{"compound": "tetragonal ordered Mg₂.₅Cd₀.₅Zn₂Sn", "space_group": "I4/mmm", "method": "PBEsol", "density of states within about 0.4 eV of the Fermi level [states/eV per atom]": 0.341}
{"compound": "monoclinic ordered V₅In₀.₅Ga₀.₅", "space_group": "C2/m", "system": "+1% biaxial strain in the (100) plane", "method": "PBEsol", "density of states within about 0.4 eV of the Fermi level [states/eV per atom]": 1.018, "energy relative to the unstrained cell [meV/atom]": 2.608, "mean in-plane stress, positive in tension [GPa]": 2.826}
{"compound": "trigonal Hf₂FePd₉", "space_group": "P3̄m1", "method": "HSE06", "remark": "not the ground state", "density of states within about 0.4 eV of the Fermi level [states/eV per atom]": 0.163, "spin polarisation near the Fermi level [%]": -4.71, "largest spin moment on one atom [μB]": 3.963, "energy of mixing from FePd3 and HfPd3 in the Pm-3m structure [meV/atom]": -23.37}
{"compound": "orthorhombic CaMgAu₂Al", "space_group": "F222", "method": "AM05", "density of states within about 0.4 eV of the Fermi level [states/eV per atom]": 0.465}
{"compound": "VCrNi8", "space_group": "P4/m", "method": "WC", "density of states within about 0.4 eV of the Fermi level [states/eV per atom]": 1.348}
{"compound": "hexagonal ScSe (scandium monoselenide)", "space_group": "P6₃/mmc", "method": "vdW-DF-C09", "density of states within about 0.4 eV of the Fermi level [states/eV per atom]": 0.695}
{"compound": "Mg4ZnCd3In4", "space_group": "P-43m", "method": "optB88-vdW", "density of states within about 0.4 eV of the Fermi level [states/eV per atom]": 0.369}
{"compound": "trigonal Sr₃TiAl₂O₉", "space_group": "P3̄m1", "system": "+1% biaxial strain in the (0001) plane", "method": "LDA", "density of states within about 0.4 eV of the Fermi level [states/eV per atom]": 0.566}
{"compound": "monoclinic Mg₂RuIn₂Ga", "space_group": "C2/m", "method": "OFR2", "density of states within about 0.4 eV of the Fermi level [states/eV per atom]": 0.422}
{"compound": "rhombohedral ordered Ta₀.₇₅Nb₀.₂₅S₂", "space_group": "R3̄m", "method": "rVV10", "density of states within about 0.4 eV of the Fermi level [states/eV per atom]": 0.495, "shear modulus (Hill average) [GPa]": 21.91, "Young's modulus (Hill average) [GPa]": 56.75, "elastic constant C11 [GPa]": 147.3, "elastic constant C12 [GPa]": 36.47, "elastic constant C13 [GPa]": 13.35}
{"compound": "LaFe2C2", "space_group": "Fmmm", "method": "TM", "density of states within about 0.4 eV of the Fermi level [states/eV per atom]": 0.748}
{"compound": "monoclinic FeAlO₄", "space_group": "P2₁/c", "system": "on the lattice of RuAlO4", "method": "HSE12s", "density of states within about 0.4 eV of the Fermi level [states/eV per atom]": 0.130, "spin polarisation near the Fermi level [%]": 78.47, "largest spin moment on one atom [μB]": 3.564}
{"compound": "monoclinic HfTaPd₁₀", "space_group": "C2/m", "method": "PBEsol", "density of states within about 0.4 eV of the Fermi level [states/eV per atom]": 0.532, "shear modulus (Hill average) [GPa]": 82.41, "Young's modulus (Hill average) [GPa]": 218.3, "highest zone-centre vibration of the computed cell [cm⁻¹]": 225.2, "energy of mixing from TaPd5 and HfPd5 in the Cmmm structure [meV/atom]": -1.986, "Poisson's ratio (Hill average)": 0.324}
{"compound": "Sr8RuIr3", "space_group": "Pm-3m", "system": "+2% uniaxial strain along [111], other dimensions held", "method": "TM", "remark": "doubtful: the average over energy may be far from the value at the Fermi level itself, and can even change the other way", "density of states within about 0.4 eV of the Fermi level [states/eV per atom]": 0.784}
{"compound": "FeMoAl", "space_group": "P-3m1", "method": "GAM", "remark": "not the ground state", "density of states within about 0.4 eV of the Fermi level [states/eV per atom]": 0.750, "spin polarisation near the Fermi level [%]": 7.31, "highest zone-centre vibration of the computed cell [cm⁻¹]": 388.0, "largest spin moment on one atom [μB]": 2.478, "energy of mixing from Fe2Al and Mo2Al in the P-3m1 structure [meV/atom]": 156.7}
{"compound": "monoclinic ordered Zr₀.₇₅Ti₀.₂₅Si", "space_group": "Cm", "method": "HSE06", "density of states within about 0.4 eV of the Fermi level [states/eV per atom]": 0.286, "highest zone-centre vibration of the computed cell [cm⁻¹]": 439.6, "energy of mixing from ZrSi and TiSi in the Cmcm structure [meV/atom]": 33.97}
{"compound": "rhombohedral La₆FeRuBi₂", "space_group": "R3m", "method": "AM05", "density of states within about 0.4 eV of the Fermi level [states/eV per atom]": 0.805}
{"compound": "Pt3Te4Se2", "space_group": "R3", "method": "r2SCAN+D3(BJ)", "density of states within about 0.4 eV of the Fermi level [states/eV per atom]": 0.333, "highest zone-centre vibration of the computed cell [cm⁻¹]": 186.6, "energy of mixing from PtSe2 and PtTe2 in the P-3m1 structure [meV/atom]": 15.20}
{"compound": "hexagonal Ti₆MoAlC₄", "space_group": "P6̄m2", "method": "r²SCAN", "density of states within about 0.4 eV of the Fermi level [states/eV per atom]": 0.460}
{"compound": "InGaAl4N4P2", "space_group": "Cm", "method": "vdW-DF-cx", "density of states within about 0.4 eV of the Fermi level [states/eV per atom]": 0.074}
{"compound": "orthorhombic InGa₅PBi₅", "space_group": "Pmm2", "method": "r²SCAN", "density of states within about 0.4 eV of the Fermi level [states/eV per atom]": 0.102}
{"compound": "tetragonal MoVC", "space_group": "I4̄2d", "system": "on the lattice of TiVC", "method": "r²SCAN", "density of states within about 0.4 eV of the Fermi level [states/eV per atom]": 0.711}
{"compound": "Co2NiAl", "space_group": "P4/mmm", "method": "PBEsol+SOC", "density of states within about 0.4 eV of the Fermi level [states/eV per atom]": 1.137, "largest spin moment on one atom [μB]": 1.370, "largest orbital moment on one atom, in size [μB]": 0.077}
{"compound": "Hf2Zr3MoN6", "space_group": "P-62m", "method": "SCAN", "density of states within about 0.4 eV of the Fermi level [states/eV per atom]": 0.352}
{"compound": "tetragonal SrMo₂SiGeC", "space_group": "P4mm", "method": "PBEsol", "density of states within about 0.4 eV of the Fermi level [states/eV per atom]": 0.470, "highest zone-centre vibration of the computed cell [cm⁻¹]": 717.0, "energy of mixing from SrMo2Si2C and SrMo2Ge2C in the P4/mmm structure [meV/atom]": -3.675}
{"compound": "monoclinic Hf₂AlC", "space_group": "C2/m", "method": "r²SCAN", "density of states within about 0.4 eV of the Fermi level [states/eV per atom]": 0.283, "highest zone-centre vibration of the computed cell [cm⁻¹]": 630.1}
{"compound": "tetragonal Hg₂AuCu", "space_group": "P4/mmm", "method": "HSE06", "density of states within about 0.4 eV of the Fermi level [states/eV per atom]": 0.249, "highest zone-centre vibration of the computed cell [cm⁻¹]": 148.1}
{"compound": "monoclinic Y₂SiTe", "space_group": "C2/m", "method": "LDA (VWN)", "density of states within about 0.4 eV of the Fermi level [states/eV per atom]": 0.336}
{"compound": "tetragonal Ti₃NbPd₂", "space_group": "P4/mmm", "method": "HSE06", "density of states within about 0.4 eV of the Fermi level [states/eV per atom]": 0.848}
{"compound": "Cu10InSn", "space_group": "C2/m", "system": "-2.4% biaxial strain in the (010) plane, other dimensions held", "method": "r2SCAN+SOC", "remark": "doubtful", "density of states within about 0.4 eV of the Fermi level [states/eV per atom]": 0.261}
{"compound": "orthorhombic Mg₃TaNb₂Pt₆", "space_group": "Cmmm", "method": "PBEsol", "density of states within about 0.4 eV of the Fermi level [states/eV per atom]": 0.413, "shear modulus (Hill average) [GPa]": 99.95, "Young's modulus (Hill average) [GPa]": 252.5, "highest zone-centre vibration of the computed cell [cm⁻¹]": 321.6, "energy of mixing from MgTaPt2 and MgNbPt2 in the P4/mmm structure [meV/atom]": -1.723, "Poisson's ratio (Hill average)": 0.263}
{"compound": "orthorhombic ordered InGaGeTe₂.₅Se₀.₅", "space_group": "Amm2", "method": "LDA", "density of states within about 0.4 eV of the Fermi level [states/eV per atom]": 0.378}